{"compound": "Co2FeSi(1 0 0) surface", "space_group": "Fm-3m", "system": "outermost layer half a layer of FeSi, subsurface 2 Co", "method": "r2SCAN", "moment within spheres of topmost atoms (Fe) [μB]": 3.13, "moment within spheres of topmost atoms (Co) [μB]": 1.43}
{"compound": "Ce3Tl5", "space_group": "Cmcm", "system": "(111) surface, ending in Tl over Tl and Ce", "method": "r2SCAN", "moment within spheres of topmost atoms (Ce) [μB]": 1.16}
{"compound": "Ti6AuGa(1 1 1) surface", "space_group": "Pm-3", "system": "outermost layer half a layer of Au, subsurface 3 Ti", "method": "r2SCAN", "moment within spheres of topmost atoms (Ti) [μB]": 1.09}
{"compound": "Ba3MnSb2O9(0 2 1) surface", "space_group": "C2/c", "system": "outermost layer BaO, subsurface half a layer of Mn and Ba2O6", "method": "r²SCAN+U", "moment within spheres of topmost atoms (Mn) [μB]": 3.80}
{"compound": "orthoferrite TmFeO3(0 0 1) surface", "system": "outermost layer O, subsurface 2 O and Tm", "method": "r²SCAN+U", "remark": "4f moments left out", "moment within spheres of topmost atoms (Fe) [μB]": 3.78}
{"compound": "V5Se4(0 0 1) surface", "space_group": "C2/m", "system": "outermost layer Se, subsurface V", "method": "r2SCAN", "moment within spheres of topmost atoms (V) [μB]": 2.32}
{"compound": "EuAuIn2(0 2 1) surface", "space_group": "Cmcm", "system": "outermost layer Eu, subsurface In", "method": "r2SCAN", "moment within spheres of topmost atoms (Eu) [μB]": 6.92}
{"compound": "Cs2Ni(NO3)4(0 1 0) surface", "space_group": "P-1", "system": "outermost layer half a layer of O, subsurface half a layer of O, half a layer of O, N, half a layer of O and N", "method": "r²SCAN+U", "moment within spheres of topmost atoms (Ni) [μB]": 1.63}
{"compound": "full-Heusler Ni2MnSn(1 1 1) surface", "system": "outermost layer half a layer of Mn, subsurface Ni", "method": "r2SCAN", "moment within spheres of topmost atoms (Mn) [μB]": 4.01}
{"compound": "C10H10N8Ni(1 1 0) surface", "space_group": "P-1", "system": "outermost layer H, subsurface half a layer of C6H4N6, C, HN, C, H, Ni, H, N, CHN, H, CH, C3HN2, C3HN2, CH, H, CHN, N, H, Ni, H, C, HN, C, H, C6H4N6, H, C and N", "method": "r²SCAN+rVV10", "moment within spheres of topmost atoms (Ni) [μB]": 0.02}
{"compound": "TlYbS2(0001) surface", "space_group": "R-3m", "system": "outermost layer half a layer of Tl, subsurface S", "method": "r2SCAN", "moment within spheres of topmost atoms (Yb) [μB]": 0.70}
{"compound": "MnTe2", "space_group": "Pnnm", "system": "(110) surface, ending in Te over Te and 2 Mn", "method": "r2SCAN", "moment within spheres of topmost atoms (Mn) [μB]": 4.07}
{"compound": "Gd2Ti2O7", "space_group": "C2/m", "system": "(111) surface, ending in O over GdO", "method": "r2SCAN", "moment within spheres of topmost atoms (Gd) [μB]": 6.82}
{"compound": "bcc iron(2 1 1) surface", "system": "outermost layer Fe, subsurface Fe", "method": "r2SCAN", "moment within spheres of topmost atoms (Fe) [μB]": 3.03}
{"compound": "LaMoO4(1 0 0) surface", "space_group": "Cmcm", "system": "outermost layer half a layer of LaMoO4, subsurface LaMoO4", "method": "r²SCAN+U", "moment within spheres of topmost atoms (Mo) [μB]": 0.40}
{"compound": "orthorhombic dicobalt phosphide(1 0 0) surface", "system": "outermost layer Co, subsurface Co, P, P, Co, Co and Co", "method": "r2SCAN", "moment within spheres of topmost atoms (Co) [μB]": 1.15}